{"formula": "amorphous HfO₂ surface with an OH density of 6.7 nm⁻²", "case": "reaction [C6H6N]* + Hf(NO3)4 → NO3* + [C6H6N]Hf(NO3)3 at a full inhibitor layer of aniline (bound by aniline + OH* → C6H6N* + H2O; 4.2 per nm²), less one molecule per cell,, 1.19 nm² cell, gas at 10 Pa", "xc": "transition-state theory on optB88-vdW//r2SCAN+rVV10", "remark": "not checked against measurements; from a constrained structure, not a true saddle; one patch of a glass that a learned potential made; with estimated vibrations", "decadic logarithm of the rate coefficient in s⁻¹ for reaction out of the adsorbed state at 250 °C": 1.6}